Simulation summary

Ni₃MoTe₄ (space group #215) by r²SCAN -> volume-normalised absorption cross-section of a small spherical particle in water over 400–700 nm 18 μm²/μm³, volume-normalised absorption cross-section of a small spherical particle in water over 700–1350 nm 4.3 μm²/μm³
BaCu₅As₃ (space group #63) by r²SCAN -> volume-normalised absorption cross-section of a small spherical particle in water over 400–700 nm 12 μm²/μm³, volume-normalised absorption cross-section of a small spherical particle in water over 700–1350 nm 10 μm²/μm³
Sr₂MgAu₂ (space group #71) by r²SCAN -> volume-normalised absorption cross-section of a small spherical particle in water over 400–700 nm 35 μm²/μm³, volume-normalised absorption cross-section of a small spherical particle in water over 700–1350 nm 5.1 μm²/μm³
Zr₆CuAl (space group #139) by r²SCAN -> volume-normalised absorption cross-section of a small spherical particle in water over 400–700 nm 16 μm²/μm³, volume-normalised absorption cross-section of a small spherical particle in water over 700–1350 nm 4.4 μm²/μm³
Zr₂Pt₂Au (space group #127) by r²SCAN -> volume-normalised absorption cross-section of a small spherical particle in water over 400–700 nm 14 μm²/μm³, volume-normalised absorption cross-section of a small spherical particle in water over 700–1350 nm 6.3 μm²/μm³
La₂Ni₄InP₃ (space group #115) by r²SCAN -> volume-normalised absorption cross-section of a small spherical particle in water over 400–700 nm 16 μm²/μm³, volume-normalised absorption cross-section of a small spherical particle in water over 700–1350 nm 8.2 μm²/μm³
Y₄Rh₃Ir (space group #123) by r²SCAN -> volume-normalised absorption cross-section of a small spherical particle in water over 400–700 nm 25 μm²/μm³, volume-normalised absorption cross-section of a small spherical particle in water over 700–1350 nm 5.5 μm²/μm³
Mg2Rh2PdZn5 (space group P4/mbm) by r²SCAN -> volume-normalised absorption cross-section of a small spherical particle in water over 400–700 nm 22 μm²/μm³, volume-normalised absorption cross-section of a small spherical particle in water over 700–1350 nm 5.8 μm²/μm³
HfMnRh₂ (space group #123) by r²SCAN -> volume-normalised absorption cross-section of a small spherical particle in water over 400–700 nm 11 μm²/μm³, volume-normalised absorption cross-section of a small spherical particle in water over 700–1350 nm 3.8 μm²/μm³
TaV₂Ru (space group #216) by r²SCAN -> volume-normalised absorption cross-section of a small spherical particle in water over 400–700 nm 10 μm²/μm³, volume-normalised absorption cross-section of a small spherical particle in water over 700–1350 nm 3.3 μm²/μm³
TiVC2 (space group R-3m) by r²SCAN -> volume-normalised absorption cross-section of a small spherical particle in water over 400–700 nm 9.5 μm²/μm³, volume-normalised absorption cross-section of a small spherical particle in water over 700–1350 nm 7.3 μm²/μm³
CaCu₅In (space group #166) by r²SCAN -> volume-normalised absorption cross-section of a small spherical particle in water over 400–700 nm 22 μm²/μm³, volume-normalised absorption cross-section of a small spherical particle in water over 700–1350 nm 2.8 μm²/μm³
Na₉Sn₄ (space group #194) by r²SCAN -> volume-normalised absorption cross-section of a small spherical particle in water over 400–700 nm 10 μm²/μm³, volume-normalised absorption cross-section of a small spherical particle in water over 700–1350 nm 12 μm²/μm³
Sc₅ZrPd₄ (space group #123) by r²SCAN -> volume-normalised absorption cross-section of a small spherical particle in water over 400–700 nm 30 μm²/μm³, volume-normalised absorption cross-section of a small spherical particle in water over 700–1350 nm 5.5 μm²/μm³
CrNi₆Al (space group #123) by r²SCAN -> volume-normalised absorption cross-section of a small spherical particle in water over 400–700 nm 12 μm²/μm³, volume-normalised absorption cross-section of a small spherical particle in water over 700–1350 nm 2.8 μm²/μm³
ScCo₄Ge₆ (space group #121) by r²SCAN -> volume-normalised absorption cross-section of a small spherical particle in water over 400–700 nm 9.2 μm²/μm³, volume-normalised absorption cross-section of a small spherical particle in water over 700–1350 nm 4.0 μm²/μm³
Ca₂Pt₄Zn₃Al (space group #115) by r²SCAN -> volume-normalised absorption cross-section of a small spherical particle in water over 400–700 nm 23 μm²/μm³, volume-normalised absorption cross-section of a small spherical particle in water over 700–1350 nm 4.4 μm²/μm³
Mg5In4 (space group P63/mcm) by r²SCAN -> volume-normalised absorption cross-section of a small spherical particle in water over 400–700 nm 5.4 μm²/μm³, volume-normalised absorption cross-section of a small spherical particle in water over 700–1350 nm 1.2 μm²/μm³
Hf₂Ru₃Ir₃ (space group #47) by r²SCAN -> volume-normalised absorption cross-section of a small spherical particle in water over 400–700 nm 15 μm²/μm³, volume-normalised absorption cross-section of a small spherical particle in water over 700–1350 nm 3.4 μm²/μm³
WPd₂Au (space group #123) by r²SCAN -> volume-normalised absorption cross-section of a small spherical particle in water over 400–700 nm 12 μm²/μm³, volume-normalised absorption cross-section of a small spherical particle in water over 700–1350 nm 4.3 μm²/μm³
Ni2B (space group C2/m) by r²SCAN -> volume-normalised absorption cross-section of a small spherical particle in water over 400–700 nm 18 μm²/μm³, volume-normalised absorption cross-section of a small spherical particle in water over 700–1350 nm 4.5 μm²/μm³
Hf₆CoSn₂ (space group #189) by r²SCAN -> volume-normalised absorption cross-section of a small spherical particle in water over 400–700 nm 15 μm²/μm³, volume-normalised absorption cross-section of a small spherical particle in water over 700–1350 nm 5.1 μm²/μm³
LaNiRh₂B (space group #123) by r²SCAN -> volume-normalised absorption cross-section of a small spherical particle in water over 400–700 nm 12 μm²/μm³, volume-normalised absorption cross-section of a small spherical particle in water over 700–1350 nm 2.8 μm²/μm³
ZrTe (space group #129) by r2SCAN+rVV10 -> volume-normalised absorption cross-section of a small spherical particle in water over 400–700 nm 15 μm²/μm³, volume-normalised absorption cross-section of a small spherical particle in water over 700–1350 nm 8.0 μm²/μm³